Calculated properties

We ran r²SCAN+rVV10 on a surface Zr atom (bonded to 6 O, and to N of the adsorbate; 1.4 Å below the adsorbate-free surface's top heavy atom) beside intact adsorbed Zr(NMe2)4 on hydroxylated monoclinic ZrO2(-111), with 4.5 bridging OH per nm² (coverage 0.75 per nm²) (remark: a bond of the surface opens) and found that its shortest bond length Zr-O is 2.07 Å, its longest bond length Zr-O is 2.30 Å and its bond length Zr-N (to the adsorbate) is 2.41 Å.